DFT results

## SrLiBO3 [P21/c, #14], silicon substitutional on boron, site fraction 1/4
hybrid DFT (HSE06) results
substitution energy: 1.98 eV

## PtAg3 intermetallic [I4/mmm, #139], copper substitutional on silver (site 1 of 2), site fraction 1/24
hybrid DFT (HSE06) results
remark: doubtful: it includes the strain energy of another functional's geometry
substitution energy: 0.10 eV

## TiTaRu2 intermetallic [Cmmm, #65], niobium substitutional on titanium (site 2 of 2), site fraction 1/6
r2SCAN+D3(BJ) results
substitution energy: 1.44 eV

## V5P3 (vanadium phosphide) [P63/mcm, #193], tellurium substitutional on phosphorus, site fraction 1/12
MACE-MPA-0 (machine-learned potential) results
substitution energy: 2.99 eV

## FeGe2 (iron germanide) [I4/mcm, #140], manganese substitutional on iron, site fraction 1/8
DFT (r2SCAN) results
substitution energy: -0.20 eV

## 1T-PtSe2 [P-3m1, #164], lutetium substitutional on platinum, site fraction 1/9
vdW-DF-cx results
substitution energy: -2.72 eV

## Hf4MoGe3 [C2/c], Zn substituting for Ge (next to 2 Ge and 8 Hf), 1 in 12
hybrid DFT (HSE06) results
remark: doubtful: it includes the strain energy of another functional's geometry
substitution energy: 1.23 eV

## Ba2PdCuN [P4/mmm], C substituting for N, 1 in 6
DFT (PBEsol) results
substitution energy: 2.28 eV

## MgAl2O4 (magnesium aluminum oxide) [Cmcm, #63], bismuth substitutional on magnesium, site fraction 1/10
SevenNet-0 (machine-learned potential) results
substitution energy: 6.96 eV

## HfZrBiSb (hafnium zirconium bismuth antimonide) [P-3m1, #164], germanium substitutional on antimony (next to 6 Zr), site fraction 1/8
PET-OMAD-S (machine-learned potential) results
substitution energy: -0.81 eV

## Al7PAs6 [Cm, #8], germanium substitutional on arsenic (site 6 of 6), site fraction 1/18
hybrid DFT (HSE06) results
substitution energy: 2.52 eV

## InSiTe3 [P-31m, #162], bismuth substitutional on indium, site fraction 1/6
DFT (LDA) results
remark: doubtful: it includes the strain energy of another functional's geometry
substitution energy: 0.34 eV

## Ca2RhPt3 intermetallic [R-3m, #166], iridium substitutional on platinum, site fraction 1/12
hybrid DFT (HSE06) results
substitution energy: 0.75 eV

## ordered Sn0.5Ge0.125Si0.375 [Amm2, #38], aluminum substitutional on germanium, site fraction 1/4
DFT (PBEsol) results
substitution energy: 0.55 eV

## NaBa3Ta2O9 (sodium barium tantalum oxide) [P-3m1, #164], nitrogen substitutional on oxygen (next to 2 Ta), site fraction 1/18
SevenNet-l3i5 (machine-learned potential) results
substitution energy: 4.89 eV

## La2Cu3MnGe4 (lanthanum copper manganese germanide) [C222, #21], antimony substitutional on germanium (site 1 of 3), site fraction 1/12
hybrid DFT (HSE06) results
remark: doubtful: it includes the strain energy of another functional's geometry
substitution energy: 0.05 eV

## LiHg2AlSe4 (lithium mercury aluminum selenide) [I-4, #82], zinc substitutional on mercury (site 1 of 2), site fraction 1/10
r2SCAN-L results
remark: doubtful: it includes the strain energy of another functional's geometry
substitution energy: -1.20 eV

## rock-salt HfN [Fm-3m], Zr substituting for Hf, 1 in 27
PET-MAD-S 1.6 (machine-learned potential) results
substitution energy: -0.22 eV

## L10 PtCo [P4/mmm, #123], arsenic substitutional on platinum, site fraction 1/16
DFT (r2SCAN) results
substitution energy: 0.64 eV

## ScIr2In intermetallic [Fm-3m, #225], magnesium substitutional on indium, site fraction 1/8
DFT (PBEsol) results
substitution energy: -0.37 eV

## HfPd9Sn2 [P4/mmm], Bi substituting for Sn, 1 in 4
mBEEF results
remark: doubtful: it includes the strain energy of another functional's geometry
substitution energy: 1.26 eV

## YSc2Pt9 intermetallic [P4/mmm, #123], tantalum substitutional on scandium, site fraction 1/4
BEEF-vdW results
remark: doubtful: it includes the strain energy of another functional's geometry
substitution energy: 0.92 eV

## Ti8N4O [P-4m2], Cl substituting for N (site 2 of 3), 1 in 8
DFT (PBEsol) results
substitution energy: 3.98 eV

## ordered InP0.75As0.25 [I212121, #24], sulfur substitutional on arsenic, site fraction 1/4
DFT (LDA) results
remark: doubtful: it includes the strain energy of another functional's geometry
substitution energy: -0.20 eV